DFT results

KGdGeS$_{4}$ (P2$_{1}$)
functional: r²SCAN+rVV10
T$_{N}$: 0.39 K
T$_{MF}$: 1.1 K
Weiss temperature: -1.0 K
spin wave (SW) bandwidth W$_{SW}$: 0.097 meV
maximum magnon velocity: 0.046 km s⁻¹

Sc$_{12}$In$_{3}$Sn (P4/mmm)
functional: r2SCAN
electron population outside the atomic regions per formula unit: 0.62